DFT results

| crystal | space group | case | method | remark | result |
|---|---|---|---|---|---|
| Ga2SeS | R3m | sheet, 2 layers | r2SCAN+D3(BJ) | - | theoretical bandgap 2.0 eV |
| WZ AlAs | - | - | DFT (PBEsol) | - | a-axis lattice constant 4.003 angstrom; length of lattice vector c 6.580 angstrom |
| ordered ZrSi$_{0.5}$Ge$_{0.5}$(100) | Pmn2$_{1}$, no. 31 | 11.5 Å thick film | DFT (LDA) | - | average DOS within approximately ±0.2 eV of the Fermi level 0.452 states/eV per atom |
| ordered Mg$_{0.2}$Cd$_{0.4}$Zn$_{0.4}$Te | Cm, no. 8 | neutral Te vacancy defect (next to 1 Mg and 3 Zn), 30-atom host supercell | DFT (PBEsol) | - | mean radial shift ⟨Δr⟩ of the defect's first neighbours (negative if inward) -0.302 angstrom; largest host-atom relaxation distance 0.965 angstrom |
| ZnSnTe$_{3}$ | R3m, no. 160 | - | DFT (PBEsol) | - | average DOS within approximately ±0.2 eV of the Fermi level 0.439 states/eV per atom |
| Ga$_{3}$AsSb$_{2}$(100) | I$\bar{4}$m2, no. 119 | 4.2 Å thick film | DFT (PBEsol) | - | theoretical bandgap 0.7 eV |
| HfO2 | P42/nmc | (100) surface, 19.5 Å film | PW91 | doubtful: it includes the strain energy of another functional's geometry | specific surface energy 1.2 J/m^2 |
| InGaSSe | R3m | - | PBE+D3(BJ) | - | formation enthalpy -0.6 eV atom⁻¹ |